When the second transition state in the aqueous cleavage of the In-O bond of [In(OH)3-OSi(OH)3]⁻ (a cluster model of a silicate of In) by H3PO4 (3 further explicit waters, etchant at 1 mol/L, a path on which the metal first binds the new group; at this point: H transfer) is calculated with B3LYP-D4/C-PCM, the In-O distance (bond to the leaving group) is 2.241 Å and the magnitude of the imaginary frequency is 740 cm-1.
We ran B3LYP-D4/C-PCM on the second intermediate in the aqueous cleavage of the In-O bond of In(OH)2(H2O)-OIn(OH)2(H2O) (a cluster model of In2O3) by H3PO4 (3 further explicit waters, etchant at 1 mol/L, a path on which the metal first binds the new group; at this point: with the bond whole and a new group other than water on the metal) and found that its In-O distance (bond to the leaving group) is 2.198 Å.
When gaseous InO2⁻ (singlet, anion of: indium dioxide) is calculated with ωB97X-D3(BJ), the In-O distance (center to ligand) is 1.864 Å and the O-In-O angle is 180 degrees.
We ran B3LYP-D4/C-PCM on the first transition state in the aqueous cleavage of the In-O bond of In(OH)2(H2O)-OIn(OH)2(H2O) (a cluster model of In2O3) by Cl⁻ (3 further explicit waters, etchant at 1 mol/L, a path on which the metal first binds the new group; at this point: In-Cl forms) and found that its In-O distance (bond to the leaving group) is 2.146 Å, its magnitude of the imaginary frequency is 63 cm-1, its In-Cl distance (forming bond) is 3.101 Å and its angle between the forming bond and the bond to the leaving group is 69 degrees.
We ran B3LYP-D4/C-PCM on the In(OH)₂(H₂O)-OIn(OH)₂(H₂O) cluster model of In₂O₃ at the second transition state of In–O cleavage by Cl⁻(aq) (3 further explicit waters, etchant at 1 mol/L, a path on which the metal first binds the new group; at this point: In-O breaks) and found that its In-O distance (bond to the leaving group) is 2.987 Å and its magnitude of the imaginary frequency is 94 cm-1.
We ran ωB97X-D3(BJ) on gaseous In(OH)⁺ (doublet, cation of: hydroxoindium) and found that its In-O distance is 1.992 Å.
When gaseous In(OH2)⁺ (singlet, cation of: aquaindium) is calculated with ωB97X-D3(BJ), the In-O distance is 2.467 Å.
When aqueous In(OH)2(H2O)-OZn(OH)(H2O)2 (before any attack on the bond shown by the dash, its lowest tautomer has a proton moved) is calculated with B3LYP-D4/C-PCM, the In-O distance (bond to the leaving group) is 2.133 Å.
When the transition state in the aqueous cleavage of the In-O bond of [In(OH)3-OSi(OH)3]⁻ (a cluster model of a silicate of In) by OH⁻ (3 further explicit waters, etchant at 1 mol/L, hydrolysis; at this point: In-O breaks) is calculated with B3LYP-D4/C-PCM (remark: continuum solvation is poor at so high a charge), the In-O distance (bond to the leaving group) is 3.080 Å and the magnitude of the imaginary frequency is 78 cm-1.
We ran B3LYP-D4/C-PCM on the second intermediate in the aqueous cleavage of the In-O bond of In(OH)2(H2O)-OZn(OH)(H2O)2 (a cluster model of an oxide of In, Ga, Zn or Sn, such as IGZO or ITO) by HF2⁻ (3 further explicit waters, etchant at 1 mol/L, a path on which the metal first binds the new group; at this point: with the bond whole and a new group other than water on the metal) and found that its In-O distance (bond to the leaving group) is 2.187 Å.
We ran B3LYP-D4/C-PCM on the second transition state in the aqueous cleavage of the In-O bond of In(OH)2(H2O)-OSi(OH)3 (a cluster model of a silicate of In) by HF (3 further explicit waters, etchant at 1 mol/L, a path on which the metal first binds the new group; at this point: 2 H transfers) and found that its In-O distance (bond to the leaving group) is 2.287 Å and its magnitude of the imaginary frequency is 574 cm-1.
When the first transition state in the aqueous cleavage of the In-O bond of In(OH)F(H2O)-OIn(OH)2(H2O) (a cluster model of In2O3) by HF (3 further explicit waters, etchant at 1 mol/L, a path on which the metal first binds the new group; at this point: In-F forms) is calculated with B3LYP-D4/C-PCM, the In-O distance (bond to the leaving group) is 2.151 Å, the magnitude of the imaginary frequency is 101 cm-1, the In-F distance (forming bond) is 2.874 Å and the angle between the forming bond and the bond to the leaving group is 66 degrees.